Ge at the bcc Mo Σ19 (116)[1-10] symmetric tilt boundary, most stable site, one solute atom per 0.61 nm²
functional: DFT-r2SCAN
r_min(Ge–Mo) measured from the solute: 2.58 Å
Bader charge of the Ge solute: -0.76 e
Voronoi cell volume of the Ge solute: 14.4 Å^3